r²SCAN gives Mn2 S4 Zn1 (Fd3̄m, No. 227) a DOS at the Fermi level of 0.43 per eV per atom.
r²SCAN gives Co2 Pd1 Se4 (C2/m, No. 12) a DOS at the Fermi level of 0.51 per eV per atom.
r²SCAN predicts that Hf1 Sc1 Zn6 (Amm2, No. 38) has a DOS at the Fermi level of 0.37 per eV per atom.
r²SCAN predicts that Ba6 In1 Ir2 (Immm, No. 71) has a DOS at the Fermi level of 0.51 per eV per atom.
r2SCAN+rVV10 predicts that Au1 Pd1 Pt1 Te4 (Imma, No. 74) has a DOS at the Fermi level of 0.35 per eV per atom.
r²SCAN predicts that N1 Si2 V4 (Pbam, No. 55) has a DOS at the Fermi level of 0.59 per eV per atom.
r²SCAN gives C2 Ga1 Sc4 Sn1 (P6̄m2, No. 187) a DOS at the Fermi level of 0.16 per eV per atom.
r²SCAN gives Al1 Cu1 Mn1 (P4/nmm, No. 129) a DOS at the Fermi level of 0.38 per eV per atom.
r²SCAN predicts that Sc5RuGa2 (Pbam) has a DOS at the Fermi level of 0.62 per eV per atom.
r²SCAN predicts that Fe8 Si1 (I4/mmm, No. 139) has a DOS at the Fermi level of 0.58 per eV per atom.
r²SCAN predicts that Pd1 Sc1 Y1 (Pnma, No. 62) has a DOS at the Fermi level of 1.06 per eV per atom.
r²SCAN gives Ir1 Ni1 Y3 (C2/m, No. 12) a DOS at the Fermi level of 0.81 per eV per atom.
r2SCAN+rVV10 gives Ag1 Ba1 Pt1 Sb2 (P4/nmm, No. 129) a DOS at the Fermi level of 0.29 per eV per atom.
r²SCAN gives Sc4AuGeC2 (P-6m2) a DOS at the Fermi level of 0.33 per eV per atom.
r2SCAN+rVV10 predicts that SbTeSe3 (P21/m) has a DOS at the Fermi level of 0.39 per eV per atom.
r²SCAN gives ScPtP (P21/m) a DOS at the Fermi level of 0.19 per eV per atom.
r²SCAN predicts that H2 La1 Rh1 (P4/mmm, No. 123) has a DOS at the Fermi level of 0.35 per eV per atom.
r²SCAN predicts that Al4 Ga3 Zn1 (Pmna, No. 53) has a DOS at the Fermi level of 0.36 per eV per atom.
r²SCAN gives Pd1 Rh2 Sn1 (I4/mmm, No. 139) a DOS at the Fermi level of 1.19 per eV per atom.
r²SCAN gives Al2 Ir1 Mn2 Ni2 Pt1 (P4̄m2, No. 115) a DOS at the Fermi level of 0.45 per eV per atom.
r²SCAN predicts that In15 O24 Sn1 (R3̄, No. 148) has a DOS at the Fermi level of 0.032 per eV per atom.
r²SCAN gives iron monoaluminide (Cmmm, No. 65) a DOS at the Fermi level of 0.32 per eV per atom.
r²SCAN predicts that WMo5Rh6 (Cmmm) has a DOS at the Fermi level of 0.47 per eV per atom.
r²SCAN gives Ag3 Bi1 F8 (P2, No. 3) a DOS at the Fermi level of 0.055 per eV per atom.